TaAl3 (space group I4/mmm), D022 structure, in shear on (001) along [110], other stresses relaxed by r²SCAN (remark: past the first instability in r2SCAN) → Ta-Al bond length (most elongated bond of this type) under a shear strain of 21% 3.167 Å, Ta-Al bond length (most elongated bond of this type) under a shear strain of 24.5% 3.229 Å, Ta-Al bond length (most elongated bond of this type) under a shear strain of 28% 3.292 Å, Ta-Al bond length (most elongated bond of this type) under a shear strain of 31.5% 3.353 Å, Ta-Al bond length (most elongated bond of this type) under a shear strain of 35% 3.415 Å